Simulation summary

| crystal | space group | case | functional | remark | result |
|---|---|---|---|---|---|
| GaAlN2 | P3m1 | Si substituting for N (site 7 of 8), 4.17% Si | DFT-PBEsol | doubtful: the moment doesn't fit the electron count, so bands are partly filled on this k-mesh | total spin moment per cell 0.750 Bohr magnetons; largest on-site spin moment 0.137 Bohr magnetons |
| MgPSe3 | - | Si substituting for P in a sheet, 12.5% Si | HSE03 | doubtful | total spin moment per cell 1 Bohr magnetons |
| GaInO<sub>3</sub> II | - | Hg atom occupying an In lattice site, 1 in 8 | DFT (LDA) | - | total spin moment per cell 1.001 Bohr magnetons; largest on-site spin moment 0.191 Bohr magnetons |
| Sr2CoZnO2Se2 | Cm | S substituting for O (next to 1 Zn), 1 in 8 | LDA+U | - | total spin moment per cell 0.000 Bohr magnetons; largest on-site spin moment 2.474 Bohr magnetons |
| TiHfSr<sub>2</sub>O<sub>6</sub> | C2/m | neutral interstitial F, 30-atom cell | DFT-PBEsol | - | total spin moment per cell 1 Bohr magnetons; largest on-site spin moment 0.424 Bohr magnetons |
| CdK<sub>6</sub>Te<sub>4</sub> | P6<sub>3</sub>mc | neutral K vacancy (9-fold site), 44-atom cell | DFT-r2SCAN | doubtful: the moment doesn't fit the electron count, so bands are partly filled on this k-mesh | total spin moment per cell 0.506 Bohr magnetons; largest on-site spin moment 0.049 Bohr magnetons |
| Al<sub>3</sub>In<sub>2</sub>P<sub>5</sub> | I-4m2 | Sn atom occupying a P lattice site (next to 4 In), 1 in 25 | DFT-r2SCAN | - | total spin moment per cell 1 Bohr magnetons; largest on-site spin moment 0.164 Bohr magnetons |
| TaNb2MoCo8 | Cm | neutral Co vacancy (site 3 of 4), 36-atom cell | DFT-r2SCAN | doubtful: two programs disagree under PBEsol | total spin moment per cell 41.25 Bohr magnetons |